Computed values

Hf₄AgZnAl₂Ga₄ (space group P-1, no. 2) was studied in GGA-PBE (remark: doubtful: it includes the strain energy of another functional's geometry), where its E_mix (ref. Hf₄AgZnAl₆ and Hf₄AgZnGa₆, both C2/m) equals -11.07 meV/atom. Within PW91, Hf₄AgZnAlGa₅ (space group P-1, no. 2) (remark: doubtful: it includes the strain energy of another functional's geometry) is found to have an E_mix (ref. Hf₄AgZnAl₆ and Hf₄AgZnGa₆, both C2/m) of -3.253 meV/atom.